Compound & Symmetry & Theory & Result \\
\hline
Mn2RhSi & #216 & r2SCAN & interband ε2 (3 eV) 14; interband ε2 (5 eV) 9.6 \\
Ti3Nb13 & Amm2 & r2SCAN & interband ε2 (0.5 eV) 140; interband ε2 (0.75 eV) 50; interband ε2 (1 eV) 28; interband ε2 (1.25 eV) 21; interband ε2 (1.5 eV) 17; interband ε2 (2 eV) 15 \\
BaSrRuO4 & #107 & r2SCAN & interband ε2 (0.5 eV) 0.31; interband ε2 (0.75 eV) 0.09; interband ε2 (1 eV) 0.09; interband ε2 (1.25 eV) 0.06; interband ε2 (1.5 eV) 0.06; interband ε2 (2 eV) 0.58 \\
BaAu2SbAs & #11 & r²SCAN+rVV10 & interband ε2 (3 eV) 13; interband ε2 (5 eV) 7.4 \\
La2Ni3RuSi4 & P-4m2 & r2SCAN & interband ε2 (0.5 eV) 59; interband ε2 (0.75 eV) 46; interband ε2 (1 eV) 34; interband ε2 (1.25 eV) 26; interband ε2 (1.5 eV) 19; interband ε2 (2 eV) 17 \\
Hf3Rh2Sn3 & #189 & r2SCAN & interband ε2 (3 eV) 20; interband ε2 (5 eV) 11 \\
HfTiAs2Te2 & #44 & r2SCAN & interband ε2 (3 eV) 16; interband ε2 (5 eV) 11 \\
YAuSb2 & #129 & r2SCAN & interband ε2 (0.5 eV) 32; interband ε2 (0.75 eV) 23; interband ε2 (1 eV) 18; interband ε2 (1.25 eV) 20; interband ε2 (1.5 eV) 24; interband ε2 (2 eV) 24 \\
Pd3AgSb8 & R-3 & r2SCAN & interband ε2 (0.5 eV) 55; interband ε2 (0.75 eV) 35; interband ε2 (1 eV) 46; interband ε2 (1.25 eV) 47; interband ε2 (1.5 eV) 42; interband ε2 (2 eV) 32 \\
ZrNi2Rh & #123 & r2SCAN & interband ε2 (3 eV) 26; interband ε2 (5 eV) 11 \\
BaCa2Mg2Sn2 & R-3m & r2SCAN & interband ε2 (3 eV) 14; interband ε2 (5 eV) 6.8 \\
Y3Ni2Ge4 & C2/m & r2SCAN & interband ε2 (3 eV) 11; interband ε2 (5 eV) 11 \\
Zr3Co2Si7 & #10 & r2SCAN & interband ε2 (3 eV) 17; interband ε2 (5 eV) 13 \\
PdCuAu & #63 & r2SCAN & interband ε2 (0.5 eV) 28; interband ε2 (0.75 eV) 18; interband ε2 (1 eV) 21; interband ε2 (1.25 eV) 23; interband ε2 (1.5 eV) 21; interband ε2 (2 eV) 16 \\
Pd8Al2S & #12 & r2SCAN & interband ε2 (3 eV) 13; interband ε2 (5 eV) 5.8 \\
LaAgSi & #194 & r2SCAN & interband ε2 (3 eV) 11; interband ε2 (5 eV) 7.7 \\
Y2NiAl2 & #71 & r2SCAN & interband ε2 (3 eV) 9.8; interband ε2 (5 eV) 9.5 \\
SrCaMg2Si2 & P-3m1 & r2SCAN & interband ε2 (3 eV) 13; interband ε2 (5 eV) 6.5 \\
La2PdGa3 & P63/mmc & r2SCAN & interband ε2 (3 eV) 13; interband ε2 (5 eV) 9.1 \\
Mo2AlSi3 & #99 & r2SCAN & interband ε2 (0.5 eV) 21; interband ε2 (0.75 eV) 13; interband ε2 (1 eV) 7.3; interband ε2 (1.25 eV) 9.2; interband ε2 (1.5 eV) 9.7; interband ε2 (2 eV) 9.2 \\
Sc3TaIr4 & #139 & r2SCAN & interband ε2 (0.5 eV) 54; interband ε2 (0.75 eV) 31; interband ε2 (1 eV) 20; interband ε2 (1.25 eV) 19; interband ε2 (1.5 eV) 18; interband ε2 (2 eV) 14 \\
ZnGa5Bi & P4/mmm & r2SCAN & interband ε2 (0.5 eV) 186; interband ε2 (0.75 eV) 121; interband ε2 (1 eV) 87; interband ε2 (1.25 eV) 68; interband ε2 (1.5 eV) 50; interband ε2 (2 eV) 21 \\
MgZrNiZn & #216 & r2SCAN & interband ε2 (0.5 eV) 39; interband ε2 (0.75 eV) 63; interband ε2 (1 eV) 45; interband ε2 (1.25 eV) 33; interband ε2 (1.5 eV) 18; interband ε2 (2 eV) 13 \\
ScPd2AuZn2 & #164 & r2SCAN & interband ε2 (0.5 eV) 54; interband ε2 (0.75 eV) 38; interband ε2 (1 eV) 22; interband ε2 (1.25 eV) 19; interband ε2 (1.5 eV) 14; interband ε2 (2 eV) 8.5 \\